Simulation summary

## baddeleyite (zirconia), sulfur substituting for oxygen, defect charge +1, S = 1/2, O position (3 × Zr, d_avg = 2.09 Å), ~C1 point symmetry
r2SCAN on HSE06 geometries results
remark: this charge is never the stable one
total spin population on the O atoms: 0.45 electrons
total spin population on the S atoms: 0.53 electrons
total spin population on the Zr atoms: 0.02 electrons